At the LDA level, LaMnAs [P4/nmm] shows a magnetic moment of 0.32 Bohr magnetons per atom.
At the WC level, Fe7Co [Im-3m] shows a magnetic moment of 2.27 Bohr magnetons per atom.
At the GGA-PBEsol level, a (111) slab of nickel (Ni) (about 10 Å thick, with Co for the outermost Ni) shows a magnetic moment of 1.06 Bohr magnetons per atom.
At the GGA-PBE level, HfTiV2O8 [Pm] shows a magnetic moment of 0.17 Bohr magnetons per atom.
According to r²SCAN, Ni3Fe(100) surface [Pmmn] (4.0 Å film) has a magnetic moment of 1.31 Bohr magnetons per atom.
At the RPBE level, WCo(11-20) surface [P-6m2] (4.0 Å film) shows a magnetic moment of 0.65 Bohr magnetons per atom.
Experiment gives CeMn2Ge2 (I4/mmm) a saturation moment per atom of 0.62 μB (ThCr2Si2 type, powder, 4.2 K, at 20 kOe, Faraday method). At the GGA-PBEsol level, CeMn2Ge2 [I4/mmm] shows a magnetic moment of 0.78 Bohr magnetons per atom.
At the LDA level, Pd2Ni3(001) surface [C2/m] (10.9 Å film) shows a magnetic moment of 0.54 Bohr magnetons per atom.
According to GGA-PBEsol, a (111) slab of Fe3Pt (about 9 Å thick) has a magnetic moment of 2.22 Bohr magnetons per atom.
At the r²SCAN level, MnCoF4(100) surface [Cmmm] (10.1 Å film) (remark: not the ground state; doubtful: the run may have ended in a false, metastable or unconverged electronic or spin state) shows a magnetic moment of 1.32 Bohr magnetons per atom.
At the GGA-PBEsol level, PdNi3(110) surface [Pmmm] (4.1 Å film) shows a magnetic moment of 0.60 Bohr magnetons per atom.
According to LDA, the (100) surface plane of lithium nickel oxide (LiNiO2) [C2/m] (7.1 Å film) has a magnetic moment of 0.21 Bohr magnetons per atom.
At the r²SCAN level, a (110) slab of MnCoAl2 (about 8 Å thick) shows a magnetic moment of 0.94 Bohr magnetons per atom.
According to WC, HfVO4 [Pc] has a magnetic moment of 0.17 Bohr magnetons per atom.
At the r²SCAN level, Heusler VMn2Al(110) surface (8.1 Å film) (remark: doubtful) shows a magnetic moment of 0.97 Bohr magnetons per atom.
In the lab, Fe (Im-3m) shows a saturation moment per atom of 2.2 μB (bulk). According to GGA-PBEsol, α-iron has a magnetic moment of 2.10 Bohr magnetons per atom.
At the r²SCAN level, LaMnSi2(001) surface [Cmcm] (8.1 Å film) shows a magnetic moment of 0.77 Bohr magnetons per atom.
Experiment gives CdCr2Se4 (Fd-3m) a saturation moment per atom of 0.803 μB (spinel). At the PBE+U level, spinel cadmium chromium selenide [Fd-3m] shows a magnetic moment of 0.86 Bohr magnetons per atom.
At the PBE+D3(BJ) level, VPt2Se6 [C2/m] shows a magnetic moment of 0.16 Bohr magnetons per atom.
According to GGA-PBEsol, Co2FeAl(110) surface [Fm-3m] (6.0 Å film) has a magnetic moment of 1.21 Bohr magnetons per atom.
According to GGA-PBE, Fe5Ni(010) surface [Cmmm] (7.8 Å film) has a magnetic moment of 2.25 Bohr magnetons per atom.
According to GGA-PBEsol, a (10-10) slab of CV2 (about 10 Å thick, with Ta for the outermost V) has a magnetic moment of 0.02 Bohr magnetons per atom.
According to GGA-PBEsol, the (11-20) surface of NaCoOTe [R3m] (4.9 Å film) (remark: doubtful: the cells may differ in a second way, such as a distortion that only some of them made, so their differences needn't come from the stated change) has a magnetic moment of 0.65 Bohr magnetons per atom.
According to LDA, Fe2CoNi [Cm] has a magnetic moment of 1.83 Bohr magnetons per atom.